Ni3Pd3Sn2 (space group Pm), on the lattice of Ni3Cu3Sn2; GGA-PBE; electronic DOS in a window of about ±0.2 eV centered on the Fermi energy 0.486 states/eV per atom
Ga4Al2P3As3 (space group #156), -0.5% [11-20] uniaxial strain; r2SCAN meta-GGA; hole effective mass (harmonic mean over directions) 0.268 m_e; energy relative to the unstrained structure 0.248 meV/atom; uniaxial normal stress (compression negative) -0.677 GPa
NbTa3O8 (niobium tantalum oxide) (space group #71); PET-OMat-S (machine-learned potential); lowest optical phonon frequency at Γ (imaginary shown as negative) -178.3 cm^-1
GaAlN2 (gallium aluminum nitride) (space group #156); PBE+D3; atomic volume 11 A^3/atom
HfSTe, sheet, +0.5% biaxial strain in its plane; GGA-PBE; lowest optical phonon frequency at Γ (imaginary shown as negative) 85.62 cm^-1
B3N2P (space group #44); PET-MAD-S 1.6 (machine-learned potential) (remark: without LO-TO splitting); highest Γ-point phonon frequency 1043 cm^-1
WP (tungsten phosphide) (space group #187); PW91; electronic DOS in a window of about ±0.2 eV centered on the Fermi energy 0.399 states/eV per atom; average Fermi velocity 6.579 10⁵ m/s
BaCdOS (space group R3m); revTPSS (remark: doubtful: it includes the strain energy of another functional's geometry); formation energy from the elements -1.5 eV/atom